Crystal & Functional & Result \\
\hline
TiS2(0001) with a SnSb2Te4(0001) overlayer & r2SCAN+rVV10 & W_sep 0.28 J m-2; shortest distance across the interface 3.40 Å; interfacial dipole -0.85 eV \\
BaSrTi2O6(110) [perovskite (100)] with a CaTiO3(010) overlayer & r2SCAN+rVV10 & W_sep 2.79 J m-2; shortest distance across the interface 1.91 Å; interfacial dipole -2.22 eV \\
Fm-3m TaN(100) on Pm-3m ZrRh3(100) & r2SCAN+rVV10 & W_sep 3.83 J m-2; shortest distance across the interface 2.31 Å; contact potential Vc -1.68 eV \\
Pd(111)/In2O3(01−12) (corundum type) & r2SCAN+rVV10 with HSE06 band edges & n-type barrier height 0.34 eV \\